When RuNi3Sr2Ge4 in C222 is calculated with SOGGA, the computed E_g is 0.00 eV.